DFT results

At the HSE06 level, Cl on O's site in α-Ga2O3 [R-3c] shows a shortest Cl–Ga separation, defect charge +1 of 2.22 Å and a Δr(Cl) from the lattice site, q = +1 of 0.16 Å.